Task: estimate the r2SCAN result for ZrCrCo4 (space group F-43m).
Answer: interband part of Im ε(ω) at a photon energy of 3 eV 18 and interband part of Im ε(ω) at a photon energy of 5 eV 9.3

Task: estimate the r2SCAN+rVV10 result for BaBi3 (space group C2/m).
Answer: interband part of Im ε(ω) at a photon energy of 3 eV 13 and interband part of Im ε(ω) at a photon energy of 5 eV 6.4